First-principles data

Crystal  Space group  System  Theory  Remark  Result
hexagonal dipalladium silicide  P-62m, #189  La(Si) center, energetically preferred site among the inequivalent ones  r2SCAN  -  QTAIM atomic charge q(La) 1.50 e; La magnetic moment 0 μB; relaxation volume ΔV_rel 24.9 Å³; closest La-Pd contact 2.77 Å; closest La-Si contact 3.30 Å
single interstitial La atom in a-Y2O3  -  net charge +3, mean of the cells  r2SCAN  a learned potential made the glass  Bader charge of La at the transition state of migration 2.05 e; total magnetic moment at the transition state of migration 0.0 μB; first-neighbor distance of La at the saddle point for migration 2.19 Å; strain energy of the glass at the transition state of migration 6.08 eV
orthorhombic titanium disilicide  Cmcm, #63  vacancy-mediated migration of La, on the Si site, paired with a V_Si, axes a < c < b  r2SCAN  -  Bader charge on La at the saddle point 0.99 e; La magnetic moment at the saddle point 0 μB; V_rel (saddle point) 18.3 Å³; shortest La-Ti interatomic distance at the saddle point 2.67 Å; shortest La-Si interatomic distance at the saddle point 2.87 Å
MoP  P-6m2  La on Mo's site  r2SCAN  -  QTAIM atomic charge q(La) 1.28 e; La magnetic moment 0 μB; relaxation volume ΔV_rel 20.2 Å³; closest La-P contact 2.66 Å; closest La-Mo contact 3.23 Å